bare Cu(111) versus 4H-SiC(0001), with one OH on each top Si atom, initial uptake of methoxo(methyl)bis(methylcyclopentadienyl)hafnium with no inhibitor, precursor at 10 Pa
functional: transition-state theory on r²SCAN+rVV10 (no better than guessing on published processes)
remark: this method missed its lab check on sticking probabilities; first steps on ideal surfaces, not a film's selectivity; the limits are for a further step that takes 1 s or no time; this approach missed its lab check on selectivity; uptake on Cu(111) may be too high; uptake on hydroxylated SiC may be too low
lower limit of log10 of the uptake rate on Cu(111) over that on hydroxylated SiC at 150 °C: 9.0
lower limit of log10 of the uptake rate on Cu(111) over that on hydroxylated SiC at 250 °C: 7.2
lower limit of log10 of the uptake rate on Cu(111) over that on hydroxylated SiC at 350 °C: 6.3
upper end of the estimated range of log10 of the Cu(111) versus hydroxylated SiC uptake-rate ratio at 150 °C: 14.2
upper end of the estimated range of log10 of the Cu(111) versus hydroxylated SiC uptake-rate ratio at 250 °C: 12.2
upper end of the estimated range of log10 of the Cu(111) versus hydroxylated SiC uptake-rate ratio at 350 °C: 10.5